crystal; space group; theory; magnetic moment [μB per atom]
Sn4RhNa3; P4/mmm; r2SCAN+rVV10; 0.00
NaCsH2S2; I4/m; r²SCAN; 0.00
SrSi6N8; Imm2; r²SCAN; 0.00
RhAlO3; R3m; r²SCAN; 0.00
ordered Ga0.5Al0.5Sb; P-4m2; r²SCAN; 0.00
BiPbAu2Ca2; P3m1; r²SCAN; 0.00
Zr4P3Te2; R-3m; PBEsol; 0.00
LuPb2SbO6; C2/m; r²SCAN; 0.00
HgTe2O5; P-1; r2SCAN+rVV10; 0.00
Sr3TcN3; Cmcm; PBEsol; 0.00
CrBaTe2; Pmmn; r2SCAN+rVV10; 1.00
HfCs2BrCl5; Cm; r²SCAN; 0.00
Zr4BN3; Pm-3m; r²SCAN; 0.00
Cu2MgGe; Fm-3m; r²SCAN; 0.00
LuLi3K2O4; P-1; r²SCAN; 0.00
AcNaTe2; R-3m; HSE06; 0.00